Computed values

Pd4Au5 (C2/m) by r2SCAN meta-GGA → formation energy -0.11 eV/atom
LaMgIO6 (P312) by HSE06 hybrid DFT → volume 13.5 Å³/atom
LuFeCoSi2 (I-4m2) by r2SCAN meta-GGA → phonon-limited resistivity at 300 K along the best direction 8.43 μΩ cm, ratio of the highest to the lowest resistivity by direction 1.91, phonon-limited resistivity at 77 K by Ziman's formula in r2SCAN 1.57 μΩ cm, rise of the phonon-limited resistivity with temperature at 300 K in r2SCAN 0.391 % per K, Drude lifetime of the electrons at 300 K in r2SCAN 20.1 fs, plasma energy in r2SCAN 4.44 eV
Cs4Cu2HgO4 (C2/m) by r2SCAN+U → net magnetic moment 0.00 μB/atom
B2O3 (Imm2), temperature: 300 by r2SCAN meta-GGA → lattice thermal conductivity along c at 300 K by the Boltzmann equation in r2SCAN 100.52 W/(m K); vs measured: B2O3 (amorphous): thermal conductivity 0.58 W/(m K) (300 K)
ZnCoS2 (Pmc2_1) by HSE06 hybrid DFT → computed least direct gap 3.38 eV
AlRe3O12 (R3) by r2SCANh → volume 17.2 Å³/atom
Rb4LiSn8TeBr19 (P1) by HSEsol, of the electrons alone, at long wavelengths → refractive index 2.165, birefringence 0.345
BeCr2O4 (Fd-3m), temperature: 300 by Boltzmann equation in r2SCAN+U (remark: without scattering by spins) → mean lattice thermal conductivity in r2SCAN+U at 300 K 50.1 W/(m K), lattice thermal conductivity in its worst direction at 300 K by the Boltzmann equation in r2SCAN+U 50.09 W/(m K), ratio of the best direction's lattice thermal conductivity to the worst's at 300 K by the Boltzmann equation in r2SCAN+U 1.00
Sc3Os2IrGe2B (Amm2) by r2SCAN meta-GGA → density 10.72 g/cm³, energy above competing phases 2 meV/atom, cohesive energy 6.32 eV/atom, states at Fermi level 0.22 per eV per atom
RaAg2GeO4 (I222), carriers: holes, per-atom: 0.1 by r2SCAN meta-GGA → superconducting temperature with 0.1 holes per atom in r2SCAN 0.0 K, superconducting temperature by anisotropic theory with 0.1 holes per atom in r2SCAN 0.0 K, electron-phonon coupling λ with 0.1 holes per atom in r2SCAN 0.29, logarithmic mean energy of the phonons that couple with 0.1 holes per atom in r2SCAN 13.1 meV
KSnSb (P6_3mc), temperature: 300, bands: hse06, carriers: electrons, doping: 19 by phonons at Γ and the response to a field (r2SCAN+rVV10) → static permittivity, as AMSET was given it 11.9, polar phonon's effective energy 17 meV
LaNdO2(O2) (Cm) by r2SCAN meta-GGA → Debye mean of the sound speeds 3.31 km/s, highest sound speed in any direction 6.18 km/s, lowest sound speed in any direction 2.65 km/s, acoustic impedance of a polycrystal 36.7 MRayl, least lattice thermal conductivity at 300 K by Cahill's model 0.94 W/(m K)
TiV11Ga3Si (Cm) by DFT (PBEsol) → shear modulus 48 GPa, Young's modulus 133 GPa
W5Mo (P-3m1), (01-12) surface by r2SCAN+rVV10 → work function 4.89 eV
BaSn2Sb2 (R-3m) by r2SCAN+rVV10 → volume 34.0 Å³/atom
Cu4BeZn3 (P4/mmm) by r2SCAN, from the Fermi surface → mean plasma frequency 8.51 eV
B20 MnSi (P213), (110) surface by r2SCAN meta-GGA → work function 4.93 eV
Na2AuP (Cmcm), temperature: 600, bands: hse06, carriers: electrons, doping: 19 by AMSET without the carriers' screening of phonons (r2SCAN's bands fitted to HSE06's, with spin-orbit coupling) → Seebeck coefficient with 10¹⁹ electrons per cm³ at 600 K by AMSET -277 μV/K, peak power factor with electrons at 600 K by AMSET 13.4 μW/(cm K²), peak power factor with electrons at 600 K by AMSET along the best axis 31.5 μW/(cm K²), ratio of the best axis's peak power factor with electrons at 600 K by AMSET to the worst axis's at that doping 8.6, peak figure of merit with electrons at 600 K for an assumed lattice 0.53
WC-type ZrS(11-20) surface by r2SCAN meta-GGA → surface energy 1.84 J/m2
TiNbO2 (R-3m) by Meep, on r2SCAN → contrast of the mask's dense lines 96.6 %, mask's difference in best focus between two pitches 6.8 nm
Be2Ga2O5 (Ima2), (101) surface by DFT (PBEsol) (remark: may be polar) → surface energy 1.20 J/m2
Li3PtGe2 (P-3m1) by r2SCAN meta-GGA → density 7.15 g/cm³, cohesive energy 3.53 eV/atom, states at Fermi level 0.177 per eV per atom
TaMo2 (Cmcm) by Ziman's formula (on r2SCAN's electron-phonon coupling, with PBEsol's spin-orbit correction) → rise of the phonon-limited resistivity with temperature at 300 K in r2SCAN, with any correction for spin-orbit coupling 0.377 % per K
LiCoPd2Be14 (P3m1), spin-orbit: if heavy by phonons alone in r2SCAN, at 300 K → phonon-limited resistivity at 300 K 17.54 μΩ cm, mean free path of electrons at 300 K in r2SCAN, with any correction for spin-orbit coupling 10.0 nm
Cs2Rb2Ag2In5GaTe12 (C2/c), temperature: 300 by Boltzmann equation in r2SCAN → mean lattice thermal conductivity at 300 K by the Boltzmann equation in r2SCAN 0.21 W/(m K), lattice thermal conductivity in its worst direction at 300 K by the Boltzmann equation in r2SCAN 0.18 W/(m K), ratio of the best direction's lattice thermal conductivity to the worst's at 300 K by the Boltzmann equation in r2SCAN 1.30, mean width of the phonons, as a share of their frequency, in r2SCAN at 300 K 6.5 %, share of the lattice thermal conductivity that is tunnelling between modes in r2SCAN at 300 K 60 %
C40 TaSi2(10-11) surface (P6_222) by r2SCAN+rVV10 → work function 4.71 eV; vs measured: TaSi2 (P6222): work function 4.71 eV (298 K)
AcTa2O6(001) surface (P4/mmm) by r2SCAN+rVV10 → surface energy 1.45 J/m2
WMoO6 (Pc) by r2SCAN meta-GGA → bulk modulus 43 GPa
TlSe-type In0.5Ga0.5Se (I4/mcm) by r2SCAN meta-GGA → formation energy -0.59 eV/atom
NiCd (Fd-3m) by a learned potential, quasi-harmonic to first order, on a structure that the potential relaxed and DFT didn't → mean linear thermal expansion at 300 K by a learned potential 15.5 10⁻⁶/K, mean linear thermal expansion from 300 to 1000 K by a learned potential 16.0 10⁻⁶/K, mean Grüneisen parameter at 300 K by a learned potential 1.88, thermal pressure coefficient at 300 K by a learned potential 4.92 MPa/K, thermal expansion along a at 300 K by a learned potential 15.5 10⁻⁶/K, thermal expansion along b at 300 K by a learned potential 15.5 10⁻⁶/K
Zr4B4BiS (P-6m2) by DFT (PBEsol) → density 7.68 g/cm³, energy above competing phases 64 meV/atom, states at Fermi level 0.25 per eV per atom